Computed values

mBJ gives KO [Cmce] (+0.75% uniaxial strain along [100]) a hole mass (harmonic mean over directions) of 7.369 m_e.
r2SCAN+rVV10 gives Ge2HfCl7F [Cm, monoclinic] a hole mass (harmonic mean over directions) of 2.616 m_e.
PBEsol gives GaVO4 [C2/m, monoclinic] a hole mass (harmonic mean over directions) of 2.272 m_e.
r2SCAN+rVV10 predicts that ZnS [Cmcm, orthorhombic] has a hole mass (harmonic mean over directions) of 0.424 m_e. In the lab, ZnS (phase not stated) shows a hole mass of 0.58 m_e.
r2SCAN gives Li2MnGeSe4 [I-42m, tetragonal] (remark: doubtful) a hole mass (harmonic mean over directions) of 0.503 m_e.
r2SCAN predicts that Ba2BiSbO2Te3 [Cm, monoclinic] has a hole mass (harmonic mean over directions) of 0.295 m_e.
r2SCAN gives BeMg3TeS3 [Amm2, orthorhombic] a hole mass (harmonic mean over directions) of 0.476 m_e and a median energy of the optical transitions of 6.911 eV.
PBEsol predicts that CdGaPSe [R3m, rhombohedral] has a hole mass (harmonic mean over directions) of 0.154 m_e.
r2SCAN predicts that KTlO [C2/m] (+0.8% uniaxial strain along [100]) has a hole mass (harmonic mean over directions) of 1.550 m_e, an energy relative to the unstrained cell of 0.060 meV/atom and a uniaxial stress, positive in tension of 0.230 GPa.
PBEsol predicts that Sr2CPNIBr [Pm] (on the lattice of Ba2CPNIBr) (remark: doubtful) has a hole mass (harmonic mean over directions) of 1.793 m_e.
HSE06 gives C5H12Cl2N2Pd [P212121] (at 4.5 GPa) (remark: doubtful) a hole mass (harmonic mean over directions) of 4.550 m_e.
r2SCAN gives Cd5Be3Se6Te2 [R3m, rhombohedral] a hole mass (harmonic mean over directions) of 0.317 m_e.
r2SCAN predicts that Cs2AuBi [Cmcm, orthorhombic] has a hole mass (harmonic mean over directions) of 1.357 m_e, a shear modulus (Hill average) of 4.16 GPa, a Young's modulus (Hill average) of 11.26 GPa, a Poisson's ratio (Hill average) of 0.352 and a longitudinal speed of sound in a polycrystal of 1.710 km/s.
HSE06+D3(BJ) predicts that C2H7N3Se2 [P-1] (remark: doubtful) has a hole mass (harmonic mean over directions) of 2.685 m_e.
rVV10 gives C10H14O4Ni [P-1, triclinic] (remark: doubtful) a hole mass (harmonic mean over directions) of 2.754 m_e.
r2SCAN gives SnSi3O8 [C2] (+3% biaxial strain in the (001) plane) (remark: doubtful: the cell's symmetry or starting geometry may have kept it from a lower structure) a hole mass (harmonic mean over directions) of 3.152 m_e and an energy relative to the unstrained cell of 1.473 meV/atom.
r2SCAN gives NaSr2Pb2B3N6 [Fmmm, orthorhombic] a hole mass (harmonic mean over directions) of 0.552 m_e.
LDA predicts that CO2 [P4_2/mnm, tetragonal] (at 1.5 GPa) (remark: doubtful) has a hole mass (harmonic mean over directions) of 2.453 m_e.
GLLB-SC gives KLiNb2S6 [R3] (+3% biaxial strain in the (10-10) plane, other dimensions held) a hole mass (harmonic mean over directions) of 0.912 m_e.
rVV10 gives PbAt2 [R-3m] a hole mass (harmonic mean over directions) of 0.388 m_e.
PBEsol gives YAlGeO5 [Pbam, orthorhombic] ((010) biaxial strain, ε = +1.5%) (remark: doubtful) a hole mass (harmonic mean over directions) of 1.466 m_e.
PBEsol gives beta-AgGaO2 ((100) biaxial strain, ε = -1%) (remark: doubtful: the gap is so narrow that the bands may be inverted) a hole mass (harmonic mean over directions) of 5.482 m_e.
r2SCAN+rVV10 gives r-BN ([1-100], [11-20] shear strain component = +4.5%) (remark: doubtful) a hole mass (harmonic mean over directions) of 0.927 m_e.
rVV10 gives Sn2H7N3O2 [P-1, triclinic] (remark: doubtful) a hole mass (harmonic mean over directions) of 1.374 m_e.
r2SCAN predicts that Mg2C3 [Pnnm] (remark: doubtful) has a hole mass (harmonic mean over directions) of 1.248 m_e.
rev-vdW-DF2 predicts that Pb2SnS3 [Amm2, orthorhombic] ([001] axis strained uniaxially by -1%) (remark: doubtful) has a hole mass (harmonic mean over directions) of 0.347 m_e.
revTPSS predicts that Ti5Pt4NiGe5 [R3m, rhombohedral] has a hole mass (harmonic mean over directions) of 0.811 m_e.
r2SCAN+D3(BJ) predicts that ordered GaSe0.5S0.5 [P2_1/m, monoclinic] has a hole mass (harmonic mean over directions) of 0.395 m_e, a shear modulus (Hill average) of 20.90 GPa and a Young's modulus (Hill average) of 48.42 GPa.
PBEsol predicts that Sn3As4 [P-43m, cubic] has a hole mass (harmonic mean over directions) of 0.354 m_e.
AM05 predicts that MgAg2ZrSe4 [I-4, tetragonal] (lattice parameters set to MgAg2TiSe4 values) has a hole mass (harmonic mean over directions) of 0.971 m_e.
TASK gives CaF2 [Fm-3m, cubic] ([111] axis strained uniaxially by +1%) a hole mass (harmonic mean over directions) of 2.143 m_e.
PBEsol predicts that Cd6S5Se [R3m] (at 2 GPa) has a hole mass (harmonic mean over directions) of 0.326 m_e.